Computed values

Ru5TaTi4 [P4/mmm, tetragonal], (110) facet, 6.5 Å thick layer; r2SCAN; E_vac − EF: 4.6 eV
HfSiO4 [I41/amd], Cd substituting for Hf, 1 in 6; r2SCAN0 (remark: doubtful); calculated widest band gap in the vicinity of the Fermi level: 6.865 eV; vs expt.: undoped HfSiO4 (amorphous): band gap 6.0 eV